| compound | space group | case | theory | remark | result | experimental value |
|---|---|---|---|---|---|---|
| Ge3SiO8 | C2/m | +2.25% uniaxial strain along [100] | GGA-PBEsol | - | mean electron effective mass 0.29 electron masses | - |
| In4PSb3 | P-4m2 | - | GGA-PBEsol | without LO-TO splitting | highest zone-center phonon frequency 270 cm⁻¹ | - |
| BaSiSO6 | F-43m, #216 | - | GGA-PBE | - | formation energy -1.21 eV per atom | - |
| GaS | Fm-3m | - | PBE+D3(BJ) | - | bulk modulus 79 GPa | GaS (P63/mmc): bulk modulus 37 GPa |
| Al3N2Sb | P3m1, #156 | - | vdW-DF-cx | - | volume 15.5 Å³ per atom | - |
| Al2Co | I4/mmm, #139 | - | r²SCAN | - | density of states within about 0.4 eV of the Fermi level 0.523 states/eV per atom | - |
| AlCoRu | Cmcm, #63 | under biaxial strain of +2% in the (001) plane | SevenNet-0 (machine-learned potential) | - | energy relative to the unstrained cell 8.358 meV/atom; mean in-plane stress, positive in tension 4.997 GPa | - |
| Li2AuAgCd4 | R3m | - | RPBE | doubtful: it includes the strain energy of another functional's geometry | formation energy -0.21 eV per atom | - |
| PbHgS2 | R3m | - | DFT-LDA | - | calculated band gap 0.62 eV | - |
| Cd2AsCl | P3m1, #156 | - | PBEsol+D3(BJ) | doubtful: it relaxed to a cell whose proportions differ from the given one's by over 8% | volume 27.0 Å³ per atom | - |
| PdIn | Pm-3m | - | r²SCAN | - | volume 17.5 Å³ per atom | - |
| TiSiO4 (titanium orthosilicate) | P-6m2, #187 | - | PET-OMAD-S (machine-learned potential) | without LO-TO splitting | highest zone-center phonon frequency 1185 cm⁻¹ | - |